Task: estimate the HSE06 hybrid DFT result for Cs5CuO2Te [P4/mmm, #123].
Answer: calculated widest gap in the density of states around E_F 1.934 eV and calculated HOMO-LUMO energy gap ΔE_HL 1.934 eV

Task: estimate the AM05 result for the (10-10) surface plane of Mg4Pd2Ag3 [P-3m1, #164] (film thickness 11.7 Å).
Answer: density of states N(E) averaged over approximately E_F ± 0.2 eV 0.381 states/eV per atom

Q: What does GGA-PBEsol give for LiScAuAl [F-43m, #216]?
A: The incompressibility is 100 GPa.

Task: estimate the PET-MAD-S 1.6 (machine-learned potential) result for a phosphorus-for-carbon substitution (PC) (next to 3 Ta and 3 Ti) in Ti2TaAlC2 [P-3m1, #164] (site fraction 1/16).
Answer: substitutional energy 1.45 eV

Task: estimate the BEEF-vdW result for a selenium-for-tin substitution (SeSn) (6-fold site) in tritin tetroxide [P2_1/c, #14] (site fraction 1/12).
Answer: substitutional energy 4.47 eV

Q: What does GGA-PBEsol give for FeIr2Rh [Pmm2, #25] (remark: not the ground state)?
A: The unit-cell parameter a is 2.675 angstrom, the lattice parameter b is 3.737 angstrom, the unit-cell parameter c is 5.301 angstrom, the calculated density is 17.02 g/cc, the mean NN distance is 2.618 angstrom and the shortest interatomic distance is 2.597 angstrom.

Q: What does r2SCAN meta-GGA give for TaNb3Ga2 [Amm2]?
A: The volume is 17.1 Å^3/atom.

Q: What does EAM (force field) give for PtAu5Cu6 [Immm, #71]?
A: The incompressibility is 128 GPa.